formula & symmetry & system & functional & remark & result \\
\hline
GaAg$_3$Au$_{12}$ & #123 & neutral Au monovacancy (site 3 of 5), supercell size: 32 atoms & r2SCAN+D3(BJ)+SOC & - & density of states within about 0.4 eV of the Fermi level 0.312 states/eV per atom \\
Ga$_4$CuPt$_3$Ca$_2$ & #115 & substitutional La on the Ca site, 1 of 8 replaced & GAM & - & density of states within about 0.4 eV of the Fermi level 0.504 states/eV per atom \\
Ga$_4$Y$_{16}$InMg$_{11}$ & #139 & - & DFT (PBEsol) & - & density of states within about 0.4 eV of the Fermi level 0.874 states/eV per atom \\
BiInMg$_2$ & #123 & substitutional Sb on the Bi site, 1 of 8 replaced & WC & - & density of states within about 0.4 eV of the Fermi level 0.382 states/eV per atom \\
PtRhRu$_2$ & #99 & neutral Ru monovacancy (next to 4 Rh and 8 Ru), supercell size: 32 atoms & vdW-DF-cx & - & density of states within about 0.4 eV of the Fermi level 1.191 states/eV per atom \\
Ga$_4$Pd$_8$Y & #12 & - & TASK & - & density of states within about 0.4 eV of the Fermi level 0.359 states/eV per atom \\
BiLa$_4$As$_2$Se & #10 & substitutional W on the Bi site, 1 of 4 replaced & optB88-vdW & - & density of states within about 0.4 eV of the Fermi level 0.292 states/eV per atom \\
MnZr$_2$Hf$_6$ & #189 & neutral Hf monovacancy (14-fold site), supercell size: 27 atoms & r2SCAN meta-GGA & - & density of states within about 0.4 eV of the Fermi level 1.116 states/eV per atom \\
W$_2$BC$_2$ & #44 & - & revTPSS & - & density of states within about 0.4 eV of the Fermi level 0.430 states/eV per atom \\
LaCo2 & Fd-3m & Ni substituting for Co, 1 in 16 & r2SCAN meta-GGA & doubtful & density of states within about 0.4 eV of the Fermi level 0.772 states/eV per atom; spin polarisation near the Fermi level -39.95 %; net spin moment of the cell 10.47 μB \\
GaNiRu$_2$Sc$_4$ & #166 & - & SOGGA11 & - & density of states within about 0.4 eV of the Fermi level 0.543 states/eV per atom \\
BaIrO3 & C2/c & Bi substituting for Ba (10-fold site), 1 in 6 & DFT (PBEsol) & - & density of states within about 0.4 eV of the Fermi level 0.547 states/eV per atom \\
Cu$_2$Pt$_3$Ti & #10 & - & HSE06 hybrid DFT & - & density of states within about 0.4 eV of the Fermi level 0.296 states/eV per atom \\
AlCu$_5$Ni$_2$ & #55 & neutral Ni monovacancy, supercell size: 32 atoms & r2SCAN meta-GGA & - & density of states within about 0.4 eV of the Fermi level 0.342 states/eV per atom \\
HfSnSe2Te2 & P3m1 & Br substituting for Te (next to 3 Hf), 1 in 8 & DFT-LDA & - & density of states within about 0.4 eV of the Fermi level 0.351 states/eV per atom \\
Pd$_2$NiFe$_2$Mn$_2$ & #107 & - & r2SCAN-L & - & density of states within about 0.4 eV of the Fermi level 0.915 states/eV per atom; spin polarisation near the Fermi level 6.73 %; largest spin moment on one atom 3.271 μB \\
AlNiIrZr & #216 & substitutional Zn on the Al site, 1 of 8 replaced & DFT (PBEsol) & - & density of states within about 0.4 eV of the Fermi level 0.645 states/eV per atom \\
vanadyl molybdate & #85 & substitutional Ge on the O site (2-fold site), 1 of 20 replaced & DFT-LDA & - & density of states within about 0.4 eV of the Fermi level 0.453 states/eV per atom; spin polarisation near the Fermi level 17.16 %; net spin moment of the cell 5.623 μB; largest spin moment on one atom 1.897 μB \\
Y$_6$P$_3$TeSe$_2$ & #2 & substitutional S on the Se site, 1 of 6 replaced & DFT-LDA & - & density of states within about 0.4 eV of the Fermi level 0.329 states/eV per atom \\
ordered Ta$_{0.625}$Nb$_{0.375}$W & #35 & substitutional Hf on the Ta site (site 5 of 5), 20% Hf substitution & HSE06 hybrid DFT & - & density of states within about 0.4 eV of the Fermi level 0.701 states/eV per atom \\
Al$_7$Ag$_2$Y$_3$ & #12 & - & r2SCAN+SOC & - & density of states within about 0.4 eV of the Fermi level 0.338 states/eV per atom \\
TiTa5Al2C4 & P-3m1 & Si substituting for C (next to 3 Ta and 3 Ti), 25% Si & r2SCAN meta-GGA & - & density of states within about 0.4 eV of the Fermi level 0.359 states/eV per atom \\
AlIn$_2$Sc$_5$ & #139 & neutral In monovacancy, supercell size: 32 atoms & r2SCAN meta-GGA & - & density of states within about 0.4 eV of the Fermi level 1.144 states/eV per atom \\
Rh2CoAl4 & P4/mmm & Ir substituting for Rh (site 1 of 2), 1 in 8 & HSE06 hybrid DFT & - & density of states within about 0.4 eV of the Fermi level 0.284 states/eV per atom \\
Zr4TeSe3 & Pmm2 & - & HSE06 hybrid DFT & - & density of states within about 0.4 eV of the Fermi level 0.320 states/eV per atom; shear modulus (Hill average) 75.89 GPa; Young's modulus (Hill average) 188.2 GPa; highest zone-centre vibration of the computed cell 240.8 cm⁻¹; Poisson's ratio (Hill average) 0.240; longitudinal speed of sound in a polycrystal 5.497 km/s \\
SnAg$_2$AsSe$_4$ & #1 & neutral Se monovacancy (next to 3 Ag, 2 As and 1 Sn), supercell size: 32 atoms & r2SCAN meta-GGA & - & density of states within about 0.4 eV of the Fermi level 0.271 states/eV per atom \\
MoNb$_2$Hf & #123 & substitutional vanadium on the Nb site, 1 of 16 replaced & HSE06 hybrid DFT & - & density of states within about 0.4 eV of the Fermi level 0.909 states/eV per atom \\
D03-ordered triiron aluminide & - & neutral H at an interstitial site, supercell size: 32 atoms & DFT (PBEsol) & - & density of states within about 0.4 eV of the Fermi level 0.970 states/eV per atom; spin polarisation near the Fermi level -18.03 %; net spin moment of the cell 45.5 μB; largest spin moment on one atom 2.405 μB \\
Au2Cu13 & P-1 & - & DFT (PBEsol) & - & density of states within about 0.4 eV of the Fermi level 0.290 states/eV per atom; shear modulus (Hill average) 47.65 GPa; Young's modulus (Hill average) 130.6 GPa; Poisson's ratio (Hill average) 0.371; longitudinal speed of sound in a polycrystal 4.570 km/s; transverse speed of sound in a polycrystal 2.072 km/s \\
Cu$_8$Au$_7$V & #69 & short dopant–dopant distance & DFT (PBEsol) & - & density of states within about 0.4 eV of the Fermi level 0.416 states/eV per atom \\
Ir$_3$La$_7$ & #186 & - & HISS & - & density of states within about 0.4 eV of the Fermi level 0.860 states/eV per atom \\
PdLaSi & #194 & - & HSE06 hybrid DFT & - & density of states within about 0.4 eV of the Fermi level 0.562 states/eV per atom \\